* ZrGa2 (P6/mmm): BEEF-vdW formation energy -0.44 eV per atom
* Nb3Ta3CN2 (P3m1): HSE formation energy -0.87 eV per atom
* Ga2CuAuO4 (P-6m2): r²SCAN formation energy -1.42 eV per atom
* Zn2Sn2Se3Te (C2): GGA-PBEsol formation energy -0.37 eV per atom
* Cu3TiSc2 (Cmmm): GGA-PBEsol formation energy -0.17 eV per atom
* CaZnSi (Imma): HSE formation energy -0.26 eV per atom
* KAg2PSe4 (I-42m): LDA (remark: doubtful: it includes the strain energy of another functional's geometry) formation energy -0.30 eV per atom
* BiSn3Al2Au4Sb2 (I-42m): optB86b-vdW (remark: doubtful: it includes the strain energy of another functional's geometry) formation energy -0.08 eV per atom
* Ti2VRh9 (P-3m1): revTPSS (remark: doubtful: it includes the strain energy of another functional's geometry) formation energy -0.57 eV per atom
* Zn2Cd2SeS3 (C2): LDA formation energy -0.75 eV per atom
* VNb2Ta2N5 (P3m1): r²SCAN formation energy -1.30 eV per atom
* In4SSe3Te2 (R3m): r2SCAN+D4 (remark: doubtful: it includes the strain energy of another functional's geometry) formation energy -0.55 eV per atom
* HfTeH2 (Pmn21): GGA-PBEsol formation energy -0.60 eV per atom
* Hf3S5Se (R3): HSE06+D3(BJ) formation energy -1.82 eV per atom
* MoRe2S3Se2Te (Cm): r2SCAN+rVV10 formation energy -0.48 eV per atom
* AuRh5 (P4/mmm): r2SCAN+rVV10 formation energy 0.07 eV per atom
* Ta2ZrHfSi2 (Fmm2): LDA formation energy -0.71 eV per atom
* Ca3SeC3 (P-6m2): SevenNet-l3i5 (machine-learned potential) formation energy -0.68 eV per atom
* SnHg5Se5Te (P3m1): optB88-vdW (remark: doubtful: it includes the strain energy of another functional's geometry) formation energy -0.12 eV per atom
* Hg3Cd2STe4 (Cm): GGA-PBEsol formation energy -0.25 eV per atom
* AuLaSi2 (R-3m): r²SCAN formation energy -0.54 eV per atom
* CaPtAsN (P4/nmm): PET-OMat-S (machine-learned potential) formation energy -0.57 eV per atom
* CdPbSeTe (P3m1): LAK (remark: doubtful: it includes the strain energy of another functional's geometry) formation energy -0.54 eV per atom
* ReAlSi (P4/nmm): vdW-DF3-opt1 (remark: doubtful: it includes the strain energy of another functional's geometry) formation energy -0.47 eV per atom